Relaxed structures from a DFT study of a Ge vacancy near the interface of SiO2 on Si0.5Ge0.5(001) strained to Si

They can include metastable forms and reference structures, such as a clean host or a free molecule. Learned potentials proposed many of the starting structures, and made any amorphous part.

A periodic cell (Ge87H12O138Si178), relaxed in HSE06:
415
Lattice="10.8886 10.8886 0 -10.8886 10.8886 0 0.5626 0.159 30.5215" pbc="T T T"
O -8.019 8.146 0.152
O 2.86 8.158 0.155
O -2.527 2.672 0.274
O -2.508 13.548 0.275
Si 1.697 7.075 0.599
Si -6.947 9.304 0.639
Si 3.937 9.312 0.641
Si -6.488 15.038 0.633
Si 4.411 15.035 0.631
Si 1.703 17.956 0.6
Si -9.568 12.097 0.708
Si 1.332 12.098 0.713
Si -3.375 7.328 0.784
Si -1.74 9.096 0.754
Si -3.598 12.415 0.771
Si 7.279 12.424 0.776
Si -3.38 18.224 0.779
Si -1.746 19.99 0.75
Si -1.451 3.777 0.859
Si -1.433 14.659 0.852
Si 2.813 5.399 1.881
Ge 5.624 8.216 1.949
Si 2.824 16.278 1.88
Si -2.579 5.481 2.034
Ge -5.261 8.207 1.951
Ge 0.136 8.215 1.979
Si -8.08 10.854 2.014
Si 2.815 10.858 2.029
Ge -5.176 13.665 2.042
Si -2.568 16.372 2.012
Ge 0.135 19.105 1.964
Si -2.595 10.808 2.127
Si 8.283 10.817 2.122
Ge 5.709 13.668 2.064
Ge 0.113 2.618 2.168
Ge 0.128 13.506 2.172
Ge -6.671 6.75 3.322
Ge 4.209 6.764 3.32
Si 1.54 4.07 3.385
Si -9.4 9.529 3.432
Si 1.495 9.533 3.442
Ge -6.675 12.264 3.359
Ge 4.213 12.266 3.389
Si 1.557 14.953 3.392
Ge -1.17 17.673 3.439
Si -3.879 4.139 3.493
Ge -1.173 6.78 3.45
Si -3.999 9.536 3.481
Si 6.881 9.549 3.481
Si -3.871 15.029 3.463
Ge -1.25 12.146 3.561
Ge 9.62 12.154 3.563
Si -8.015 8.151 4.746
Si -2.584 8.18 4.811
Si 2.879 8.166 4.765
Si -8.006 13.642 4.787
Si -2.565 13.642 4.846
Si 2.883 13.642 4.824
Ge -5.324 16.314 4.823
Ge 0.196 16.271 4.838
Si -2.582 19.083 4.793
Si -2.57 2.753 4.879
Ge 0.183 5.376 4.855
Ge 0.156 10.798 4.936
Ge -5.351 10.883 4.857
Ge 5.54 10.883 4.889
Ge 5.56 16.312 4.857
Ge 0.138 21.682 4.918
Ge -3.905 6.808 6.249
Ge 1.573 6.795 6.223
Si -6.729 9.489 6.194
Si 4.157 9.499 6.24
Ge -9.351 12.252 6.209
Ge -3.92 12.265 6.232
Si -1.208 14.948 6.231
Si -6.691 14.965 6.218
Ge -3.912 17.711 6.209
Ge 1.575 17.681 6.227
Si -1.216 4.061 6.271
Si -1.269 9.476 6.273
Ge 1.545 12.249 6.259
Ge 6.969 12.262 6.276
Si 4.19 14.971 6.264
Si -1.278 20.369 6.277
Si 2.883 5.404 7.64
Ge -5.322 8.207 7.638
Ge 0.151 8.154 7.645
Ge 5.581 8.19 7.648
Si -8.063 10.814 7.582
Si -2.591 10.856 7.636
Ge -5.304 13.648 7.628
Si -2.556 16.307 7.573
Ge 0.145 19.041 7.64
Ge 0.168 2.722 7.673
Si -2.566 5.401 7.65
Si 2.845 10.832 7.664
Si 8.302 10.847 7.676
Ge 0.14 13.627 7.679
Ge 5.584 13.651 7.674
Si 2.866 16.305 7.682
Ge -6.723 12.198 8.937
Si 1.576 4.061 9.048
Si -3.927 9.541 9.037
Ge 4.181 12.241 9.04
Si -3.87 14.995 8.975
Ge -1.242 17.645 9.034
Si 1.516 20.399 9.034
Ge -1.218 6.769 9.066
Ge 4.203 6.779 9.073
Si 1.506 9.493 9.071
Si 6.954 9.521 9.072
Ge -1.279 12.229 9.078
Ge 9.648 12.231 9.091
Si 1.527 14.959 9.079
Si 6.995 14.972 9.07
Ge 4.203 17.707 9.088
Si -2.592 8.182 10.409
Ge -5.329 10.912 10.402
Si -7.952 13.588 10.406
Si -2.639 13.659 10.446
Ge -5.252 16.245 10.438
Si -2.591 19.024 10.42
Ge 0.187 5.363 10.464
Si 2.859 8.171 10.481
Ge 0.124 10.838 10.48
Ge 5.561 10.879 10.464
Si 2.876 13.627 10.466
Si 8.311 13.639 10.495
Ge 0.118 16.266 10.486
Ge 5.618 16.307 10.479
Si 2.846 19.113 10.479
Ge 0.166 21.715 10.485
Si 9.607 9.468 11.815
Si -6.702 9.618 11.844
Si -1.372 9.565 11.83
Ge -9.278 12.241 11.846
Ge -4.321 12.611 11.821
Si -6.348 14.611 11.797
Si -1.207 4.066 11.889
Ge 1.644 6.664 11.892
Ge -3.875 6.818 11.881
Si 4.167 9.559 11.863
Ge 1.548 12.234 11.865
Ge 6.921 12.281 11.894
Si -1.291 14.937 11.893
Si 4.223 14.963 11.864
Ge -3.896 17.645 11.877
Ge 1.532 17.667 11.865
Si -2.857 10.998 13.133
Si 3.147 5.167 13.244
Ge 0.075 8.116 13.186
Ge 5.576 8.21 13.196
Ge -5.312 8.264 13.19
Si 8.24 10.789 13.178
Ge 0.067 19.008 13.235
Ge 0.21 2.712 13.252
Si -2.528 5.42 13.291
Si 2.864 10.879 13.327
Si -7.865 11.031 13.342
Ge 0.144 13.606 13.257
Si -2.716 16.146 13.334
Si 2.915 16.297 13.262
Ge 5.556 13.684 13.376
Ge -1.34 12.144 14.497
Ge 9.632 12.129 14.495
Si 1.53 20.397 14.538
Ge 4.301 6.775 14.626
Si 1.46 9.435 14.552
Si -3.994 9.591 14.646
Si 1.577 14.948 14.633
Ge 4.268 17.751 14.618
Si 1.656 4.021 14.651
Si 6.915 9.518 14.65
Si 7.03 15.036 14.729
Ge -1.235 6.798 14.759
Ge 4.166 12.28 14.824
Si -4.119 14.822 14.834
Ge -1.324 17.603 14.754
Ge -6.426 12.572 14.871
Si 0.022 10.716 15.84
Si 2.814 8.129 15.936
Si 8.396 13.548 15.94
Si 0.086 21.622 15.859
Ge 0.296 5.387 16.035
Si -2.538 13.536 15.998
Si 2.818 19.083 15.964
Ge -5.065 5.719 16.107
Si 8.252 8.226 16.081
Si -2.636 8.274 16.056
Ge 0.236 16.27 16.063
Ge 5.839 5.706 16.182
Ge -5.235 10.924 16.202
Ge 5.632 10.875 16.155
Si 2.999 13.876 16.208
Si 3.049 3.04 16.296
O 1.026 11.812 16.526
O 1.1 0.895 16.594
Si -0.777 3.624 17.196
Si -0.823 14.522 17.244
Si 3.998 9.571 17.322
Si 9.454 9.747 17.34
Si 4.227 15.489 17.332
Si 4.229 4.657 17.437
Si 1.836 6.586 17.397
Si -6.916 9.649 17.352
Si -1.455 9.761 17.373
Si 7.334 12.055 17.389
Si 1.828 17.477 17.365
Si -3.544 12.048 17.476
Si 0.817 2.016 17.728
Si 0.778 12.9 17.7
O 2.278 13.533 17.693
O 2.315 2.648 17.764
Ge -3.95 7.204 17.76
Ge 6.971 7.194 17.816
O 8.435 10.932 17.873
O 3.064 16.527 17.87
O 3.065 5.681 17.988
H 3.053 10.522 17.971
O -2.445 10.934 17.969
H -7.842 10.579 18.05
H -1.221 4.067 18.529
H -1.24 14.934 18.594
O 5.014 14.855 18.608
O 1.092 7.229 18.687
O -0.904 8.95 18.683
O 6.823 12.909 18.682
O -5.867 14.887 18.698
O 1.112 18.093 18.688
O -0.885 19.838 18.663
O -4.072 12.917 18.752
Si -5.549 8.587 18.885
Si 5.338 8.557 18.9
O 0.307 1.238 19.05
O 0.321 12.099 19.029
O -3.344 4.487 19.387
Si -0.257 7.672 19.438
Si -4.552 14.308 19.423
Si 6.329 14.294 19.353
Si -0.233 18.566 19.433
O -1.29 6.415 19.465
O -3.326 15.377 19.457
O -1.27 17.311 19.501
Si -2.872 6.032 19.64
O -4.952 9.873 19.732
O 5.919 9.864 19.727
Si -2.848 16.924 19.69
O -6.13 7.561 20.034
O 4.762 7.543 20.059
Si 0.045 1.268 20.637
Si 0.055 12.136 20.619
O 0.161 8.15 20.923
O -5.013 13.998 20.923
O 5.867 13.991 20.855
O 0.197 19.064 20.908
O -1.527 12.091 21.011
O 9.349 12.102 21.017
O 0.706 13.504 21.143
O 0.692 2.635 21.168
O -3.133 6.318 21.229
Si -5.231 10.423 21.234
Si 5.648 10.421 21.226
O 0.722 10.786 21.231
O -10.171 10.811 21.25
O -6.225 11.688 21.311
O 4.655 11.688 21.289
O -3.112 17.219 21.277
O -7.611 13.871 21.534
O 3.284 13.885 21.501
Si -6.304 7.687 21.643
Si 4.585 7.687 21.665
Si 4.734 13.245 21.722
O -3.824 10.904 21.835
O 7.055 10.907 21.823
Si -6.158 13.24 21.764
O 1.616 4.986 21.916
Si 0.063 9.452 21.875
O 1.61 15.87 21.904
Si 0.064 20.353 21.87
O 3.064 7.286 22.025
Si 1.805 14.25 22.05
O 3.064 18.168 22
Si 1.8 3.368 22.073
O -5.931 9.211 22.059
O 4.955 9.216 22.066
O -1.513 9.733 22.134
O 9.368 9.725 22.103
Si -2.273 11.158 22.118
Si 8.607 11.151 22.11
O -5.338 6.694 22.463
O 5.551 6.698 22.488
Si -3.848 6.118 22.673
Si -3.849 17.01 22.708
Si 2.348 6.091 22.841
Si 2.345 16.979 22.823
O -3.891 4.564 23.14
O -3.897 15.455 23.172
O 0.802 9.173 23.273
O -5.67 13.42 23.297
O 5.232 13.427 23.251
O 0.786 20.071 23.276
O 1.541 13.714 23.546
O 1.524 2.841 23.57
O 3.485 5.262 23.638
O 8.743 11.827 23.561
O -2.146 11.856 23.56
O 3.482 16.156 23.625
O 1.349 6.709 23.94
O -3.14 6.963 23.86
O 1.346 17.604 23.918
O -3.153 17.858 23.898
Si -4.676 14.394 24.125
Si 6.218 14.394 24.095
H 1.963 3.25 24.32
H 1.976 14.127 24.296
Si 0.68 18.973 24.449
Si 0.683 8.084 24.455
O -0.849 7.777 24.774
O -0.847 18.658 24.782
O 7.221 13.452 24.936
Si -2.786 12.102 25.012
Si 8.101 12.098 25.007
O -3.668 13.456 24.965
Si 3.927 5.122 25.172
Si -2.282 7.229 25.205
O -5.55 15.244 25.189
O 5.343 15.24 25.16
Si 3.93 16.006 25.157
Si -2.279 18.122 25.23
O -3.689 10.81 25.438
O 7.197 10.815 25.45
O 2.745 4.219 25.828
O 4.06 6.573 25.847
O 1.391 8.645 25.773
O 2.753 15.095 25.81
O 4.063 17.452 25.845
O 1.397 19.529 25.764
O -2.128 5.829 26.02
O -1.555 12.333 26.031
O 9.334 12.34 26.021
O -2.126 16.721 26.043
O -2.93 8.369 26.164
O 7.975 8.38 26.189
O -5.442 8.828 26.22
O 5.457 8.827 26.224
Si -4 9.557 26.425
Si 6.894 9.561 26.438
H -8.044 10.617 26.39
H 2.846 10.621 26.386
O 0.785 2.671 26.674
O 0.786 13.557 26.669
Si -6.332 7.66 26.927
Si 4.561 7.664 26.93
Si -8.729 9.443 26.939
Si 2.163 9.447 26.941
Si -0.713 2.234 27.145
Si 2.055 3.556 27.128
Si 2.056 14.447 27.114
Si -0.709 13.119 27.151
O -1.497 3.619 27.485
Si -1.883 5.199 27.49
O -1.491 14.505 27.494
Si -1.884 16.083 27.509
O -7.628 8.401 27.555
O 3.267 8.408 27.557
O -7.728 13.509 27.834
O 3.158 13.521 27.838
O -3.97 10.174 27.929
O 6.917 10.176 27.942
O -5.557 15.045 27.934
O 5.334 15.049 27.926
O -5.464 6.84 28.032
O 5.427 6.838 28.032
O 1.641 4.746 28.123
O 1.102 9.947 28.058
O 1.637 15.652 28.091
O 1.09 20.829 28.05
O -0.666 6.035 28.187
O -0.674 16.922 28.215
O -3.253 5.376 28.323
O -5.481 12.351 28.29
O 5.402 12.352 28.273
O -3.256 16.252 28.339
O -0.52 12.065 28.374
O 10.36 12.065 28.367
Si -6.29 13.724 28.533
Si 4.601 13.728 28.527
Si -4.839 16.344 28.606
Si 6.054 16.347 28.6
Si -4.709 11.119 29.014
Si 6.169 11.127 29.015
Si 0.601 5.53 29.071
Si 0.145 10.756 29.078
Si 11.025 10.755 29.069
Si 0.608 16.41 29.069
O -0.96 9.738 29.699
O 9.917 9.742 29.694
O 1.432 6.712 29.793
O -5.767 10.213 29.841
O 5.106 10.225 29.841
O 1.443 17.587 29.796
H -3.099 7.235 29.878
H -3.113 18.142 29.873
O -3.614 11.79 29.985
O 7.254 11.808 29.989
O 0.006 4.495 30.143
O 4.435 14.045 30.106
O -6.473 14.051 30.109
O 0.037 15.354 30.135
H 2.486 2.252 30.237
O 5.78 5.386 30.209
H 2.503 13.133 30.238
O 5.794 16.269 30.204
O -9.929 11.208 30.378
O 0.967 11.209 30.388

A periodic cell (Ge87H12O138Si178, charge -1, net moment 1 μB), relaxed in HSE06:
415
Lattice="10.8886 10.8886 0 -10.8886 10.8886 0 0.5626 0.159 30.5215" pbc="T T T"
O -8.019 8.144 0.151
O 2.861 8.155 0.153
O -2.526 2.671 0.276
O -2.508 13.545 0.273
Si 1.697 7.073 0.603
Si -6.946 9.302 0.64
Si 3.937 9.309 0.646
Si -6.487 15.036 0.637
Si 4.415 15.035 0.634
Si 1.703 17.955 0.603
Si -9.566 12.096 0.711
Si 1.335 12.093 0.717
Si -3.372 7.328 0.788
Si -1.737 9.096 0.757
Si -3.598 12.414 0.774
Si 7.279 12.423 0.779
Si -3.379 18.222 0.782
Si -1.745 19.989 0.753
Si -1.45 3.776 0.861
Si -1.433 14.655 0.852
Si 2.814 5.397 1.885
Si 2.826 16.276 1.881
Si -2.575 5.481 2.037
Ge -5.259 8.207 1.953
Ge 0.138 8.214 1.983
Ge 5.624 8.212 1.953
Si -8.078 10.853 2.016
Si 2.813 10.852 2.034
Ge -5.175 13.664 2.046
Si -2.567 16.369 2.013
Ge 0.136 19.104 1.966
Si -2.594 10.807 2.129
Si 8.283 10.816 2.125
Ge 5.711 13.667 2.069
Ge 0.115 2.617 2.171
Ge 0.127 13.502 2.173
Ge -6.669 6.749 3.325
Ge 4.21 6.761 3.325
Si 1.542 4.068 3.39
Si -9.398 9.528 3.434
Ge -6.674 12.262 3.365
Ge 4.213 12.261 3.391
Si 1.557 14.95 3.392
Ge -1.17 17.67 3.441
Si -3.874 4.139 3.496
Ge -1.17 6.779 3.457
Si -3.998 9.535 3.485
Si 1.495 9.528 3.451
Si 6.88 9.547 3.483
Si -3.87 15.027 3.466
Ge -1.25 12.144 3.565
Ge 9.621 12.153 3.565
Si -8.013 8.151 4.748
Si -2.582 8.18 4.816
Si 2.879 8.16 4.773
Si -8.004 13.641 4.794
Si 2.884 13.639 4.824
Ge -5.322 16.311 4.83
Ge 0.196 16.268 4.839
Si -2.583 19.081 4.794
Si -2.565 2.754 4.883
Ge 0.187 5.375 4.862
Ge 0.155 10.796 4.942
Ge -5.348 10.883 4.863
Ge 5.539 10.879 4.892
Si -2.565 13.64 4.851
Ge 5.565 16.312 4.859
Ge 0.141 21.683 4.921
Ge 1.578 6.789 6.237
Si -6.728 9.489 6.199
Si 4.159 9.493 6.247
Ge -9.348 12.251 6.215
Ge -3.92 12.265 6.242
Si -1.207 14.946 6.235
Si -6.688 14.961 6.227
Ge -3.911 17.709 6.214
Ge 1.576 17.68 6.226
Si -1.209 4.059 6.279
Ge -3.903 6.809 6.255
Si -1.271 9.477 6.282
Ge 1.547 12.248 6.262
Ge 6.968 12.262 6.273
Si 4.193 14.967 6.259
Si -1.277 20.367 6.276
Ge -5.319 8.21 7.644
Si -8.06 10.814 7.589
Si -2.593 10.857 7.649
Ge -5.302 13.646 7.642
Si -2.556 16.305 7.579
Ge 0.145 19.041 7.638
Ge 0.176 2.723 7.685
Si -2.562 5.401 7.655
Si 2.89 5.397 7.658
Ge 0.152 8.153 7.651
Ge 5.58 8.181 7.658
Si 2.845 10.829 7.667
Si 8.301 10.848 7.67
Ge 0.141 13.625 7.681
Ge 5.586 13.651 7.674
Si 2.872 16.302 7.674
Ge -6.723 12.195 8.951
Ge 4.184 12.239 9.04
Si -3.869 14.996 8.986
Ge -1.238 17.645 9.034
Si 1.513 20.397 9.034
Si 1.591 4.049 9.073
Ge -1.215 6.767 9.076
Ge 4.215 6.764 9.096
Si -3.934 9.546 9.052
Si 1.509 9.491 9.076
Si 6.956 9.522 9.068
Ge -1.278 12.235 9.088
Ge 9.645 12.227 9.088
Si 1.534 14.96 9.071
Si 6.996 14.971 9.071
Ge 4.202 17.703 9.084
Si -2.592 8.184 10.414
Ge -5.335 10.914 10.426
Si -7.938 13.575 10.441
Si -2.592 19.027 10.415
Ge 0.194 5.362 10.472
Si 2.86 8.165 10.485
Ge 0.125 10.837 10.483
Ge 5.563 10.877 10.463
Si 2.878 13.628 10.463
Si 8.313 13.637 10.494
Si -2.635 13.665 10.459
Ge -5.248 16.223 10.473
Ge 0.131 16.267 10.478
Ge 5.618 16.308 10.477
Si 2.848 19.108 10.474
Ge 0.159 21.714 10.482
Si 9.608 9.464 11.812
Si -1.377 9.572 11.837
Ge -4.325 12.629 11.836
Si -1.203 4.061 11.891
Ge 1.655 6.656 11.905
Ge -3.879 6.82 11.883
Si -6.728 9.614 11.851
Si 4.17 9.555 11.863
Ge -9.283 12.212 11.854
Ge 1.55 12.236 11.864
Ge 6.924 12.278 11.893
Si -6.317 14.571 11.855
Si -1.276 14.957 11.89
Si 4.223 14.964 11.862
Ge -3.875 17.646 11.88
Ge 1.533 17.67 11.863
Si -2.862 11.009 13.142
Ge 0.075 8.117 13.181
Ge 5.58 8.203 13.192
Ge -5.318 8.271 13.187
Si 8.242 10.785 13.177
Ge 0.068 19.007 13.239
Ge 0.219 2.708 13.251
Si 3.159 5.153 13.262
Si -2.529 5.419 13.285
Si 2.865 10.878 13.323
Ge 0.147 13.612 13.252
Si -2.647 16.203 13.349
Si 2.916 16.299 13.261
Si -7.919 10.977 13.374
Ge 5.557 13.683 13.371
Si 1.456 9.439 14.548
Ge 9.634 12.128 14.491
Ge -1.347 12.167 14.499
Si 1.505 20.372 14.536
Ge 4.311 6.773 14.632
Si 6.916 9.513 14.648
Si -4.017 9.607 14.649
Si 1.58 14.95 14.632
Ge 4.264 17.758 14.619
Si 1.669 4.002 14.662
Ge -6.498 12.566 14.729
Si -4.069 14.891 14.743
Si 7.029 15.035 14.725
Ge -1.24 6.801 14.751
Ge 4.168 12.279 14.82
Ge -1.291 17.627 14.751
Si 0.015 10.728 15.827
Si 2.816 8.132 15.925
Si 8.394 13.545 15.934
Si 0.073 21.608 15.86
Ge 0.294 5.383 16.014
Si -2.647 8.278 16.039
Si -2.546 13.589 15.974
Si 2.811 19.083 15.972
Ge -5.067 5.719 16.1
Si 8.248 8.219 16.082
Ge 0.244 16.272 16.068
Ge 5.86 5.688 16.164
Ge 5.632 10.871 16.152
Ge -5.292 10.972 16.152
Si 3.004 13.876 16.205
Si 3.056 2.96 16.284
O 1.028 11.809 16.525
O 1.077 0.876 16.613
Si -0.781 3.627 17.184
Si -0.819 14.519 17.24
Si 3.993 9.572 17.32
Si -6.907 9.657 17.342
Si 9.44 9.743 17.337
Si -1.472 9.772 17.349
Si 4.229 15.49 17.331
Si 4.226 4.622 17.39
Si 1.836 6.577 17.371
Si -3.57 12.074 17.42
Si 7.332 12.054 17.386
Si 1.833 17.474 17.368
Si 0.804 2.015 17.727
Ge -3.952 7.206 17.749
Si 0.783 12.904 17.694
O 2.289 13.524 17.691
O 2.301 2.638 17.773
Ge 6.949 7.191 17.81
O 3.063 5.659 17.94
O -2.472 10.949 17.919
O 8.427 10.93 17.88
O 3.069 16.524 17.881
H 3.052 10.529 17.966
H -7.842 10.564 18.06
H -1.229 4.076 18.514
H -1.22 14.934 18.596
O 5.017 14.856 18.608
O 1.09 7.228 18.662
O -0.912 8.963 18.662
O -4.08 12.922 18.725
O 6.825 12.91 18.681
O -5.876 14.895 18.684
O 1.11 18.085 18.693
O -0.887 19.837 18.661
Si -5.554 8.585 18.872
Si 5.337 8.563 18.897
O 0.33 12.102 19.028
O 0.276 1.254 19.055
Si 6.332 14.296 19.35
O -3.343 4.49 19.393
Si -0.256 7.683 19.409
Si -4.561 14.309 19.398
Si -0.24 18.561 19.425
O -1.291 6.426 19.455
O -3.334 15.377 19.453
O -1.278 17.309 19.496
Si -2.872 6.039 19.628
O -4.944 9.862 19.729
O 5.908 9.871 19.735
Si -2.861 16.926 19.676
O -6.125 7.557 20.032
O 4.754 7.552 20.06
Si 0.024 1.271 20.639
Si 0.058 12.141 20.613
O 0.169 8.161 20.895
O -5.023 13.993 20.902
O 5.868 13.99 20.853
O 0.184 19.057 20.906
O -1.524 12.092 21.007
O 9.329 12.104 21.027
O 0.703 13.509 21.146
O 0.674 2.629 21.187
O -3.129 6.324 21.223
Si -5.226 10.417 21.224
Si 5.633 10.424 21.232
O -10.192 10.809 21.245
O 0.726 10.794 21.233
O -6.224 11.68 21.305
O 4.642 11.693 21.298
O -3.119 17.221 21.269
O -7.62 13.856 21.535
O 3.284 13.898 21.503
Si -6.298 7.685 21.638
Si 4.579 7.69 21.664
Si -6.159 13.234 21.747
Si 4.732 13.251 21.72
O -3.822 10.904 21.832
O 7.037 10.909 21.842
O 1.614 4.978 21.919
Si 0.066 9.452 21.857
O 1.606 15.876 21.906
Si 0.046 20.348 21.861
O 3.06 7.281 22.027
Si 1.803 14.257 22.048
O 3.07 18.171 22.002
Si 1.795 3.358 22.077
O -5.921 9.208 22.059
O 4.938 9.22 22.073
O -1.51 9.729 22.121
O 9.35 9.718 22.097
Si 8.592 11.146 22.114
Si -2.27 11.155 22.108
O -5.336 6.69 22.463
O 5.548 6.706 22.492
Si -3.842 6.12 22.664
Si -3.852 17.014 22.698
Si 2.346 6.084 22.84
Si 2.346 16.984 22.822
O -3.881 4.566 23.137
O -3.901 15.458 23.165
O 0.802 9.163 23.257
O -5.667 13.417 23.282
O 5.23 13.436 23.25
O 0.767 20.073 23.27
O 1.541 13.722 23.546
O 1.526 2.841 23.58
O 3.484 5.258 23.638
O -2.139 11.845 23.556
O 8.742 11.813 23.569
O 3.479 16.157 23.627
O 1.346 6.701 23.94
O -3.134 6.963 23.855
O 1.349 17.611 23.918
O -3.151 17.856 23.893
Si -4.677 14.391 24.112
Si 6.222 14.399 24.09
H 1.973 3.254 24.323
H 1.989 14.13 24.291
Si 0.684 8.083 24.445
Si 0.676 18.978 24.445
O -0.847 7.783 24.777
O -0.845 18.653 24.793
O -3.665 13.453 24.949
O 7.222 13.454 24.933
Si -2.783 12.1 25.003
Si 8.098 12.098 25.009
Si 3.93 5.116 25.17
Si -2.28 7.231 25.2
O -5.55 15.232 25.184
O 5.351 15.25 25.157
Si 3.933 16.008 25.155
Si -2.282 18.12 25.228
O -3.688 10.811 25.437
O 7.189 10.82 25.459
O 2.747 4.22 25.832
O 4.068 6.567 25.846
O 1.399 8.651 25.757
O 2.763 15.092 25.813
O 4.062 17.454 25.845
O 1.398 19.543 25.756
O -2.124 5.832 26.017
O -1.553 12.336 26.025
O 9.33 12.342 26.025
O -2.133 16.721 26.044
O -2.932 8.368 26.161
O 7.97 8.381 26.185
O -5.443 8.83 26.223
O 5.453 8.827 26.228
Si -4 9.558 26.424
Si 6.89 9.561 26.442
H -8.041 10.623 26.397
H 2.853 10.618 26.392
O 0.784 2.671 26.677
O 0.789 13.557 26.667
Si -6.334 7.662 26.927
Si 4.561 7.66 26.93
Si -8.731 9.447 26.937
Si 2.164 9.444 26.936
Si -0.715 2.235 27.148
Si 2.055 3.556 27.13
Si -0.708 13.119 27.146
Si 2.059 14.447 27.115
O -1.497 3.622 27.486
Si -1.882 5.202 27.488
O -1.49 14.504 27.491
Si -1.885 16.082 27.509
O -7.631 8.402 27.553
O 3.262 8.399 27.554
O -7.728 13.508 27.836
O 3.157 13.52 27.843
O -3.968 10.175 27.928
O 6.916 10.171 27.948
O -5.558 15.044 27.934
O 5.336 15.047 27.925
O -5.469 6.84 28.033
O 5.429 6.837 28.033
O 1.096 9.94 28.049
O 1.087 20.831 28.048
O 1.641 4.747 28.125
O 1.636 15.653 28.088
O -0.664 6.037 28.187
O -0.675 16.921 28.214
O -3.254 5.38 28.317
O -5.481 12.349 28.29
O 5.402 12.349 28.273
O -3.256 16.247 28.342
O -0.519 12.062 28.368
O 10.358 12.066 28.369
Si -6.29 13.723 28.535
Si 4.603 13.727 28.529
Si -4.838 16.342 28.609
Si 6.054 16.347 28.6
Si -4.708 11.117 29.015
Si 6.168 11.125 29.019
Si 0.6 5.529 29.073
Si 0.147 10.754 29.074
Si 11.024 10.756 29.071
Si 0.608 16.409 29.07
O -0.957 9.738 29.7
O 9.918 9.742 29.695
O 1.432 6.71 29.796
O -5.767 10.209 29.839
O 5.104 10.226 29.845
O 1.443 17.584 29.796
H -3.094 7.235 29.881
H -3.113 18.142 29.875
O -3.614 11.789 29.985
O 7.254 11.809 29.99
O 0.003 4.492 30.141
O 4.44 14.045 30.107
O -6.471 14.05 30.11
O 0.036 15.35 30.132
H 2.487 2.251 30.24
O 5.78 5.385 30.21
O 5.797 16.267 30.204
H 2.515 13.132 30.251
O -9.925 11.209 30.376
O 0.977 11.21 30.376
